Computed values

At the DFT-r2SCAN level, KFeS$_3$ (R$\bar{3}$m) shows a G$_H$ of 15.65 GPa, a Young's modulus E in the Hill approximation of 41.34 GPa, an elastic stiffness c11 of 98.16 GPa, an elastic stiffness c12 of 54.60 GPa, an elastic stiffness c13 of 18.57 GPa and an elastic stiffness c33 of 34.00 GPa. According to DFT-PBEsol, Cu$_2$Ge$_3$O$_8$ (C2/m) (remark: not the ground state) has a G$_H$ of 72.55 GPa, a Young's modulus E in the Hill approximation of 187.6 GPa, a maximum site-projected spin moment of 0.626 μB, a Poisson's ratio (Voigt–Reuss–Hill average) of 0.293, a v$_L$ (polycrystal) of 6.518 km s⁻¹ and a transverse elastic wave velocity in the polycrystal of 3.527 km s⁻¹. At the SevenNet-0 (machine-learned potential) level, Cu$_2$MnSiS$_4$ (I$\bar{4}$2m) shows a G$_H$ of 21.01 GPa, a Young's modulus E in the Hill approximation of 57.70 GPa, an elastic stiffness c11 of 91.28 GPa, an elastic stiffness c12 of 68.11 GPa, an elastic stiffness c13 of 66.31 GPa and an elastic stiffness c33 of 97.01 GPa. At the SevenNet-l3i5 (machine-learned potential) level, K$_2$NaNbO$_4$ (I$\bar{4}$) shows a G$_H$ of 12.99 GPa, a Young's modulus E in the Hill approximation of 34.89 GPa, an elastic stiffness c11 of 60.27 GPa, an elastic stiffness c12 of 28.27 GPa, an elastic stiffness c13 of 32.65 GPa and an elastic stiffness c33 of 36.93 GPa.